DFT results

C6H10N8O8Zn3 [#14] by r²SCAN+rVV10 => heat of formation -0.62 eV per atom